cubic ruthenium monosilicide (Pm-3m) by r2SCAN + defect scattering theory (remark: not checked against measurements; may not be converged with the cell's size) => residual resistivity per at.% of excess Ru (dilute limit, with Si vacancy as the compensating defect) 18.6 μΩ cm, residual resistivity per at.% of excess Si (dilute limit, with Ru vacancy as the compensating defect) 7.98 μΩ cm